{"formula": "GaAuSSe", "sg": "R3m", "xc": "PBEsol", "density of states within about 0.2 eV of the Fermi energy [states/eV per atom]": 0.419, "average Fermi velocity [10⁵ m/s]": 6.192}